First-principles data

Mn diffusion along the Σ27 (115)[1-10] symmetric tilt grain boundary in fcc Cu; RPBE (remark: the same calculation in r2SCAN missed its lab check; may depend on the cell's width); migration barrier of the Mn interstitial or interstitialcy (along [55-2]): 0.92 eV